With r²SCAN+rVV10, we obtain for Sc8VN6 (space group R-3) a maximum on-site magnetic moment of 1.49 Bohr magnetons, a Js of 0.00 T, a spin polarization ratio at the Fermi energy (absolute value) of 0.00 % and an energy of the lowest non-ferromagnetic order relative to the ferromagnetic state of -19 meV per magnetic atom.
Calculations on La2Rh4In3 (space group Cmce) with r2SCAN meta-GGA yield a bulk elastic modulus of 111 GPa.
Calculations on Lu3TaO7 (space group C222_1) with r2SCAN meta-GGA yield a formation energy per atom of -3.66 eV per atom.
With r2SCAN meta-GGA, we obtain for Cu7FeSn4Se4S8 (space group P1) a V/N of 21.4 Å3/atom.